SrRh2As2 (I4/mmm), (101) surface, 11.4 Å film by DFT-PBEsol -> electron work function 4.28 eV
(0001)-oriented Sr3IrN3 surface (P63/m), 10.5 Å thick layer by r2SCAN+D3(BJ) -> electron work function 2.80 eV
(110)-oriented ScTi4Rh5 surface (P4/mmm), 8.4 Å thick layer by DFT-PBEsol -> electron work function 4.21 eV
(110)-oriented TaAu5 surface (C2/m), 11.1 Å thick layer by DFT-PBEsol -> electron work function 5.06 eV